Computed values

Q: What does r2SCAN+SOC give for LiBi in #123 (remark: not checked against measurements)?
A: The ρ₀λ product along a (constant mean free path approximation) is 10.6 ×10⁻¹⁶ Ω m², the product of bulk resistivity and electron mean free path for current along c, with constant mean free path is 21.4 ×10⁻¹⁶ Ω m² and the direction-averaged ρ₀λ product (constant mean free path approximation) is 12.7 ×10⁻¹⁶ Ω m².